DFT results

monticellite (CaMgSiO4) [Pnma] by HSE06+D3 → elastic stiffness coefficient c33 242 GPa, elastic stiffness coefficient c44 67.1 GPa, elastic stiffness coefficient c66 53.4 GPa
karrooite (magnesium dititanate) [Cmcm, no. 63] by r2SCAN+D3 → elastic stiffness coefficient c33 275 GPa, elastic stiffness coefficient c44 84.6 GPa, elastic stiffness coefficient c66 54.9 GPa
zinc-blende copper(I) chloride by B3LYP → elastic stiffness coefficient c33 49.7 GPa, elastic stiffness coefficient c44 17.9 GPa, elastic stiffness coefficient c66 17.9 GPa; vs experiment: C44 = 14.5 GPa (sphalerite, 300 K)
gamma titanium aluminide by vdW-DF3-opt2 → elastic stiffness coefficient c33 174 GPa, elastic stiffness coefficient c44 115 GPa, elastic stiffness coefficient c66 40.8 GPa